DFT results

formula, system, theory, remark, isotropic component of the aluminum-27 hyperfine interaction [MHz], axial part b of the aluminum-27 hyperfine interaction (A∥ = A_iso + 2b) [MHz]
wurtzite aluminum nitride, "S–Ti complex (SN–TiAl), charge +1, spin 1/2, about Cs symmetry, nucleus: Al with 4 N at 1.85 to 1.94 Å, 2.72 Å from the atom with the most spin", DD-PBE0 on HSE06 geometries, the isotropic part lacks core polarization, -2.05, 0.86